Calculated properties

Within LC-ωPBE-D3(BJ)/SMD//B3LYP-D4, the aqueous cleavage of the Si-O bond of Si(CH3)3-OH (a cluster model of a low-k organosilicate) by OH⁻ (1 M etchant, 3 more waters treated explicitly, associative channel) (remark: this method missed its lab check; the change with temperature is unreliable) is found to have a log10 of the Eyring rate per bond in s⁻¹ (80 °C, 1 mol/L of etchant) of -1.3.
an interstitial Tl in fluorinated silica glass (SiOF) containing 7% F (charge state +1, averaged over the lowest-energy site in each cell) was studied in r2SCAN meta-GGA (remark: the glass is a bond-switching model), where its Bader charge of Tl equals 0.91 e and its net spin moment equals 0.0 μB.